{"compound": "TaTiC2", "space_group": "R-3m", "system": "(11-20) surface, 6.2 Å film", "method": "WC", "remark": "doubtful: it includes the strain energy of another functional's geometry", "surface energy per unit area [J m-2]": 3.98}
{"compound": "zinc-blende indium(III) antimonide", "system": "(110) surface, 9.4 Å film", "method": "BLYP", "remark": "doubtful: it includes the strain energy of another functional's geometry", "surface energy per unit area [J m-2]": 0.24}
{"compound": "WTiSi4", "space_group": "F222", "system": "(110) surface, 8.1 Å film", "method": "MACE-MPA-0 (machine-learned potential)", "surface energy per unit area [J m-2]": 2.39}
{"compound": "TiHfC", "space_group": "Cmmm", "system": "(100) surface, 10.6 Å film", "method": "GGA-PBE", "surface energy per unit area [J m-2]": 2.19}
{"compound": "GaPtCa", "space_group": "Pnma", "system": "(010) surface, 6.6 Å film", "method": "DFT-LDA", "remark": "doubtful: it includes the strain energy of another functional's geometry", "surface energy per unit area [J m-2]": 1.30}
{"compound": "NiPdSi2", "space_group": "P2_1/m", "system": "(001) surface, 5.9 Å film", "method": "r²SCAN", "surface energy per unit area [J m-2]": 1.79}
{"compound": "Cd2MgSeTe2", "space_group": "P3m1", "system": "(11-20) surface, 8.9 Å film", "method": "revTPSS", "remark": "doubtful: it includes the strain energy of another functional's geometry", "surface energy per unit area [J m-2]": 0.24}
{"compound": "In2CN", "space_group": "R-3m", "system": "(11-20) surface, 8.4 Å film", "method": "PET-OMAD-S (machine-learned potential)", "surface energy per unit area [J m-2]": 1.32}